When the recoil ejection of HfF from the surface of m-HfO2(-111) surface, modified from bare by replacing O with 2 F (0.8 nm⁻²) (kick along the outward normal to the group HfF as a whole with ligands that it shared with its neighbours, which has 6 Hf-O and 2 F-Hf bonds to the surface and whose Hf lies 1.59 Å below the highest atom, 1.31 nm² cell at 0 K) is calculated with r2SCAN molecular dynamics (remark: not checked against measurements), the outward E_kin of HfFO2 after escape (estimate for 28.44 eV recoil) is 7.10 eV.